We ran HISS + transition-state theory with r²SCAN prefactors on oxygen vacancy in amorphous indium–gallium–zinc oxide (In:Ga:Zn atomic ratio 1:3:6) (154-atom cell, configuration 7) (remark: a learned potential made the glass; not checked against measurements; corrected for the glass's own relaxation) and found that its log10 of the defect's diffusivity in cm²/s (at 100 °C, Fermi level at the conduction band minimum, with trapping at charge 0) is -43.4.
We ran HSE06 (relaxed in HSE06) + transition-state theory with r²SCAN prefactors on interstitial H in amorphous In-Ga oxide (In:Ga = 1:5) (180-atom sample no. 2) (remark: a learned potential made the glass; the activation energy is too high, to judge by measurements) and found that its log10 of the defect's diffusivity in cm²/s (charge +1, at 100 °C) is -19.1, its log10 of the defect's diffusivity in cm²/s (charge +1, at 200 °C) is -15.4, its log10 of the defect's diffusivity in cm²/s (charge +1, at 300 °C) is -13.0 and its log10 of the defect's diffusivity in cm²/s (charge +1, at 400 °C) is -11.3.
When oxygen vacancy in amorphous indium–gallium–zinc oxide (In:Ga:Zn atomic ratio 5:1:6) (162-atom cell, configuration 2) is calculated with HISS + transition-state theory with r²SCAN prefactors (remark: a learned potential made the glass; not checked against measurements; corrected for the glass's own relaxation), the log10 of the defect's diffusivity in cm²/s (at 200 °C, Fermi level at the conduction band minimum, with trapping at charge 0) is -16.1 and the log10 of the defect's diffusivity in cm²/s (at 300 °C, Fermi level at the conduction band minimum, with trapping at charge 0) is -13.5.
When interstitial H in amorphous In-Ga-Zn oxide (In:Ga:Zn = 3:2:1) (174-atom sample no. 5) is calculated with HISS + transition-state theory with r²SCAN prefactors (remark: a learned potential made the glass; the activation energy is too high, to judge by measurements), the log10 of the defect's diffusivity in cm²/s (charge +1, at 100 °C) is -15.4 and the log10 of the defect's diffusivity in cm²/s (charge +1, at 200 °C) is -12.5.
We ran HSE06 (relaxed in HSE06) + transition-state theory with r²SCAN prefactors on an interstitial H atom in amorphous InGaSnZnO of composition In:Ga:Sn:Zn = 2:1:1:2 (145-atom cell, configuration 4) (remark: a learned potential made the glass; the activation energy is too high, to judge by measurements on In-Ga-Zn oxides) and found that its log10 of the defect's diffusivity in cm²/s (charge +1, at 100 °C) is -18.3, its log10 of the defect's diffusivity in cm²/s (charge +1, at 200 °C) is -14.8, its log10 of the defect's diffusivity in cm²/s (charge +1, at 300 °C) is -12.4 and its log10 of the defect's diffusivity in cm²/s (charge +1, at 400 °C) is -10.8.
When interstitial H in amorphous In2O3 (in cells of 150 atoms) (sample-averaged value) is calculated with HSE06 + transition-state theory with r²SCAN prefactors (remark: a learned potential made the glass; the activation energy is too high, to judge by measurements on In-Ga-Zn oxides), the log10 of the defect's diffusivity in cm²/s (charge +1, at 100 °C) is -18.5, the log10 of the defect's diffusivity in cm²/s (charge +1, at 200 °C) is -14.8, the log10 of the defect's diffusivity in cm²/s (charge +1, at 300 °C) is -12.5 and the log10 of the defect's diffusivity in cm²/s (charge +1, at 400 °C) is -10.8.
We ran HSE06 (relaxed in HSE06) + transition-state theory with r²SCAN prefactors on interstitial H in loosely packed, low-density amorphous InGaZnO<sub>4</sub> (5.24 g/cm³) (168-atom cell, configuration 1) (remark: a learned potential made the glass; the activation energy is too high, to judge by measurements) and found that its log10 of the defect's diffusivity in cm²/s (charge +1, at 100 °C) is -16.6, its log10 of the defect's diffusivity in cm²/s (charge +1, at 200 °C) is -13.4, its log10 of the defect's diffusivity in cm²/s (charge +1, at 300 °C) is -11.4 and its log10 of the defect's diffusivity in cm²/s (charge +1, at 400 °C) is -9.9.
When H_i in a-In-Sn-Zn-O (In:Sn:Zn = 1:1:1) (150-atom cell, configuration 4) is calculated with HISS + transition-state theory with r²SCAN prefactors (remark: a learned potential made the glass; the activation energy is too high, to judge by measurements on In-Ga-Zn oxides), the log10 of the defect's diffusivity in cm²/s (charge +1, at 100 °C) is -19.7, the log10 of the defect's diffusivity in cm²/s (charge +1, at 200 °C) is -15.8, the log10 of the defect's diffusivity in cm²/s (charge +1, at 300 °C) is -13.2 and the log10 of the defect's diffusivity in cm²/s (charge +1, at 400 °C) is -11.4.